Task: estimate the PET-OMAD-S (machine-learned potential) result for orthorhombic ScNb3Re2 (Imm2, orthorhombic).
Answer: formation energy per atom -0.08 eV/atom